We ran rev-vdW-DF2 on Al(N(CH3)2)(Me-amd) adsorbed on Al/Rh-terminated RhAl(110) (Me-amd: N,N'-dimethylacetamidinate) and found that its C-C bond length within the adsorbate is 1.49 Å.
We ran ωB97M-V//ωB97X-D3(BJ) on the gas-phase electron-impact dissociative ionization In(allyl) + e⁻ → allyl⁺ + In + 2e⁻ (remark: not checked against measurements; a structure keeps a stray imaginary mode) and found that its thermochemical threshold energy at 0 K is 9.89 eV.
We ran PBEsol on substitutional Si on the Ru sublattice paired with a single Ru vacancy in ruthenium monosilicide (RuSi) [Pm3̄m] (remark: not checked against measurements; may depend on the cell's size) and found that its binding energy (positive if they attract) (Ru vacancy and Si on Ru's site) is 0.19 eV.
When an isolated neutral Al–Zn atom pair (zero of energy at infinitely separated atoms, lowest electronic state obtained) is calculated with scalar-relativistic ωB97M-V (remark: not checked against measurements), the interaction energy (1.1 Å apart) is 39.50 eV, the interaction energy (1.2 Å apart) is 26.78 eV, the interaction energy (1.3 Å apart) is 18.62 eV, the interaction energy (1.4 Å apart) is 13.15 eV, the interaction energy (1.5 Å apart) is 9.252 eV and the interaction energy (1.6 Å apart) is 6.393 eV.
We ran RPBE on rescaled r²SCAN geometries on a substrate-free layer, 1.69 nm thick, parallel to the (111) plane of PtAl [P2₁3] (24 atomic layers thick, inequivalent surfaces, Pt termination on top, cleaved 0.87 Å above the next Al plane, current in the [12̄1] direction at 300 K) (remark: not checked against measurements) and found that its ballistic conductance per width (Fermi level shifted by -0.2 eV) is 4.41 G₀/nm, its ballistic conductance per width (Fermi level shifted by -0.1 eV) is 5.29 G₀/nm, its ballistic conductance per width (Fermi level shifted by +0.1 eV) is 4.14 G₀/nm and its ballistic conductance per width (Fermi level shifted by +0.2 eV) is 4.00 G₀/nm.
When w-AlN:Sc with Sc at 25% of cation sites ((0001)-oriented film at -1% biaxial strain, single Al₃₆Sc₁₂N₄₈ special quasirandom structure) is calculated with PBEsol (remark: the same calculation in r2SCAN+rVV10 missed its lab check), the electromechanical coupling kt² is 13.3 %.
We ran transition-state theory on HSE06-D3(BJ)//r²SCAN+rVV10 on (2,4-dimethylpentadienyl)(ethylcyclopentadienyl)ruthenium adsorbed on OH- and NH-terminated β-Si₃N₄(0001) (6.0 OH/nm², 6.0 NH/nm²) (surface cell area 1.50 nm², p = 10 Pa) (remark: not checked against measurements; the slab has a lower form) and found that its log10 of the equilibrium fractional coverage by the intact molecule, ignoring reactions (250 °C) is -4.9.
We ran harmonic transition-state theory on RPBE//rev-vdW-DF2 on the reaction RuCp2* + H* → Ru(Cp)* + CpH* on Ru(0001) (remark: the path may rise further; only an estimate, as no saddle converged) and found that its log10 of the forward rate constant in s⁻¹ (200 °C, per site at unit coverages) is 4.9, its log10 of the forward rate constant in s⁻¹ (300 °C, per site at unit coverages) is 6.2, its log10 of the forward rate constant in s⁻¹ (400 °C, per site at unit coverages) is 7.1 and its log10 of the backward rate constant in s⁻¹ (300 °C, per site at unit coverages) is -3.9.